Simulation summary

aluminium nitride, Ti-Li pair (Ti_Al–Li_Al), charge +1, spin 1, about C1 symmetry, nucleus: Al with 4 N at 1.87 to 1.89 Å, 4.61 Å from the atom with the most spin by hybrid DFT (HSE06) (remark: the ground state is unsure) -> e²qQ/h of ²⁷Al -3.82 MHz, η_EFG 0.68, net spin within the atom's Voronoi cell -0.001 electrons, s-projected spin magnetization within the atom's PAW sphere -0.003 electrons, spin-up minus spin-down p occupation in the atom's PAW sphere -0.004 electrons, integrated d spin density inside the atomic PAW sphere 0.004 electrons
alpha-aluminum(III) oxide, La-C pair (La_Al–C_Al), charge -2, spin 1/2, about C1 symmetry, nucleus: Al with 3 O at 1.80 to 1.88 Å and 1 C at 2.11 Å, 2.11 Å from the atom with the most spin by r2SCAN on HSE06 geometries -> e²qQ/h of ²⁷Al 5.53 MHz, net spin within the atom's Voronoi cell 0.014 electrons